DFT results

[r2SCAN meta-GGA] amorphous InGaZnO4 (a-InGaZnO4), O atom (bonded to 1 In, 1 Ga and 2 Zn; 2.48 Å from the defect) at an O vacancy holding one H (charge +1; as H on metal; the missing O was bonded to 3 In and 1 Ga; nearest metals Ga at 1.9 Å, In at 2.2 Å, In at 2.4 Å, In at 2.6 Å and Ga at 3.6 Å) (remark: not checked against measurements; a learned potential made the glass; without the cell's charged background, about 0.2 eV higher per unit of positive charge; with the core hole its sign may differ): ΔEB(O 1s, initial state) with respect to the pristine-film O average = 0.71 eV, O 1s binding energy shift in the initial-state approximation, relative to the same atom without the defect = 0.34 eV
[rev-vdW-DF2//r2SCAN+rVV10] clean Pt(111), reaction Mo(cht)(CO)3 → Mo(cht)(CO)2* + CO* (Mo(cht)(CO)3 = tricarbonyl(cycloheptatriene)molybdenum), in-plane cell area 1.07 nm² (remark: r2SCAN+rVV10 missed its lab check on barriers; a lower, reacted state exists; crowded by its periodic images; its electronic state is in doubt; the adsorbed molecule has a nearly broken bond): activation energy from the adsorbed state = 0.62 eV